- ScTiAu2 (space group Pmm2), 1 + 1 superlattice: r2SCAN (remark: doubtful) formation energy -0.63 eV atom⁻¹
- Au6CuPdIn2 (space group #156), m/n superlattice, m = 2, n = 2: HSE06 (remark: doubtful: it includes the strain energy of another functional's geometry) formation energy -0.08 eV atom⁻¹